Calculated properties

## zinc-blende indium(III) phosphide (space group F$\bar{4}$3m, no. 216), phosphorus vacancy, charge +2, spin 1/2, about C3v symmetry, nucleus: P with 4 In at 2.51 to 2.59 Å, 2.51 Å from the atom with the most spin, mean of 3 alike
PBEsol on HSE06 geometries results
remark: this charge is never the stable one; the isotropic part lacks core polarization; in a test radical the isotropic part was over 25% off the all-electron value
isotropic hfcc a(³¹P): 3.93 MHz
anisotropic part of the ³¹P hyperfine tensor, (A∥ − a$_{iso}$)/2: 6.57 MHz

## zinc-blende GaP (space group F-43m), vacancy of P, charge +2, spin 1/2, about C3v symmetry, nucleus: P with 4 Ga at 2.35 to 2.36 Å, 5.77 Å from the atom with the most spin, mean of 3 alike
PBEsol on HSE06 geometries results
remark: this charge is never the stable one; the isotropic part lacks core polarization; in a test radical the isotropic part was over 25% off the all-electron value
isotropic hfcc a(³¹P): 8.04 MHz
anisotropic part of the ³¹P hyperfine tensor, (A∥ − a$_{iso}$)/2: 3.18 MHz

## β-silicon nitride, phosphorus incorporated on the silicon sublattice adjacent to phosphorus incorporated on the silicon sublattice, charge -1, spin 1/2, about C1 symmetry, nucleus: P with 4 N at 1.54 to 1.70 Å, part of the defect, 4.57 Å from the atom with the most spin
DD-PBE0 on HSE06 geometries results
remark: this charge is never the stable one; the isotropic part lacks core polarization
isotropic hfcc a(³¹P): -0.24 MHz
anisotropic part of the ³¹P hyperfine tensor, (A∥ − a$_{iso}$)/2: 0.27 MHz

## 4H-silicon carbide (space group P6$_3$mc, no. 186), phosphorus incorporated on the silicon sublattice adjacent to the silicon vacancy, 4H polytype, charge -1, spin 1, on the hexagonal site of Si and the quasi-cubic site of Si, about Cs symmetry, nucleus: P with 4 C at 1.69 to 1.86 Å, part of the defect, 3.73 Å from the atom with the most spin
HSE results
remark: the isotropic part lacks core polarization
isotropic hfcc a(³¹P): -1.50 MHz
anisotropic part of the ³¹P hyperfine tensor, (A∥ − a$_{iso}$)/2: 0.49 MHz